Formula & Symmetry & System & experimental value & Theory & Remark & Result \\
\hline
LiNb₃O₈ & Cm, no. 8 & Na_Li defect, site fraction 1/4 & - & GGA-PBEsol & - & substitutional energy 0.56 eV \\
Cu₆Zn & R-3, no. 148 & - & - & vdW-DF3-opt2 & - & theoretical VBM–CBM gap 0.00 eV \\
Hg₂Al₃GaSe₄ & Cm, no. 8 & - & - & LDA & - & direction-averaged hole mass m_h (harmonic mean) 0.411 m₀; formation energy referenced to the C2/m phases of HgGa₂Se₂ and HgAl₂Se₂ -7.539 meV atom⁻¹ \\
Mg₈LaZn₄ & C2/m, no. 12 & - & - & MS0 & - & DOS near E_F (about ±0.4 eV) 0.353 states/eV per atom \\
MgScAu₄Zn₂ & R-3m, no. 166 & neutral Mg_Zn defect, 32-atom supercell, elemental reference states & - & MACE-MPA-0 (machine-learned potential) & - & E_f -0.59 eV \\
ordered Ga₀.₃₇₅Al₀.₆₂₅P & R3m, no. 160 & - & - & r²SCAN & - & cell parameter a 3.868 Å; unit-cell edge length c 75.78 Å \\
Ta₂NbGe₂ (100) surface & P4/mbm, no. 127 & thickness t = 10.2 Å & - & LDA & - & DOS near E_F (about ±0.2 eV) 0.622 states/eV per atom \\
Zr₆RuSi₂ & P-62m, no. 189 & - & - & GGA-PBEsol & - & volume 19.1 Å3/atom \\
Cu₂PS₄ & I-42m, no. 121 & - & - & MACE-MPA-0 (machine-learned potential) & - & elastic constant C44 28.48 GPa; Poisson's ratio (Hill) 0.292; polycrystalline longitudinal sound velocity 4.227 km s⁻¹; polycrystalline transverse sound velocity 2.289 km s⁻¹; elastic-constant Debye temperature T_D 282.2 K \\
Ni₈Sb & I4/mmm, no. 139 & - & - & r²SCAN & - & DOS near E_F (about ±0.2 eV) 1.084 states/eV per atom; near-E_F spin polarization -61.40 %; maximum site-projected spin moment 0.564 Bohr magnetons \\
B-type Sc₂O₃ & C2/m, no. 12 & Y_Sc defect (site 2 of 3), site fraction 1/18 & undoped Sc2O3 (bixbyite, Ia-3): band gap 6.3 eV & DD-PBE0 & - & theoretical largest gap near E_F 5.684 eV; theoretical energy gap between occupied and unoccupied states 5.684 eV \\
SrCu₂As₂ & - & (100)-oriented film, film thickness ~11 Å, plane indexed on the ordered lattice, Pd replacing the outermost Cu atoms & - & HSE06 & - & DOS near E_F (about ±0.2 eV) 0.303 states/eV per atom \\
Hf₅Rh₄Zn (110) surface & P4/mmm, no. 123 & thickness t = 9.3 Å & - & r²SCAN & - & mean distance to the closest neighbouring atom 2.712 Å; film thickness measured between the outermost atomic centers 7.452 Å; min. internuclear distance 2.589 Å \\
Co₄InSe₈ & I-4m2, no. 119 & - & - & r2SCAN+rVV10 & - & DOS near E_F (about ±0.4 eV) 0.522 states/eV per atom \\
Si₂CSn (100) surface & Fmm2, no. 42 & thickness t = 9.2 Å & - & HSE06 & - & theoretical E_g (direct) 1.202 eV \\
HfZrMo₄O₁₆ & Pm, no. 6 & - & - & TM & doubtful: it includes the strain energy of another functional's geometry & formation energy referenced to the Pmn21 phases of ZrMo₂O₈ and HfMo₂O₈ 0.058 meV atom⁻¹ \\
RuPdGaAl & Pmmm, no. 47 & neutral Ru_Pd defect, 32 atoms per supercell & - & HLE17 & - & DOS near E_F (about ±0.4 eV) 0.238 states/eV per atom \\
Ga₅N₄As & R3m, no. 160 & - & - & r²SCAN & - & DOS near E_F (about ±0.4 eV) 0.079 states/eV per atom \\
VMoC (11-20) surface & P3m1, no. 156 & thickness t = 5.9 Å & - & GGA-PBEsol & - & DOS near E_F (about ±0.2 eV) 0.995 states/eV per atom \\
Sb₂STe₂ & P2/m, no. 10 & - & - & rev-vdW-DF2 & - & isotropic shear modulus μ (Hill approximation) 17.60 GPa; VRH-averaged elastic modulus E 43.87 GPa; ω_max(Γ) of the simulation cell 219.5 cm^-1; Poisson's ratio (Hill) 0.246 \\
YCu₃P₂ (001) surface & C2/m, no. 12 & thickness t = 19.0 Å & - & GGA-PBEsol & - & mean distance to the closest neighbouring atom 2.392 Å; film thickness measured between the outermost atomic centers 17.48 Å; min. internuclear distance 2.256 Å \\
Cu₂SnCl₆ & R3, no. 146 & free-standing 2D crystal, 2 ML & - & r2SCAN+D3(BJ) & doubtful & ionization energy 6.04 eV \\
MgFeC₂O₆ & R-3, no. 148 & Al_Fe defect, site fraction 1/4 & - & r²SCAN & - & DOS near E_F (about ±0.4 eV) 0.110 states/eV per atom; near-E_F spin polarization -99.98 %; net magnetic moment of the simulation cell (spin only) 11 Bohr magnetons; maximum site-projected spin moment 3.351 Bohr magnetons \\
BaPdSb₂ & P2₁/m, no. 11 & - & - & r2SCAN+SOC & - & DOS near E_F (about ±0.4 eV) 0.364 states/eV per atom \\